Calculated properties

| formula | symmetry | case | method | calculated band gap [eV] |
|---|---|---|---|---|
| Na2Zn3Se4O12 | C2/c | r2SCAN-optimized structure | HSE06 | 5.12 |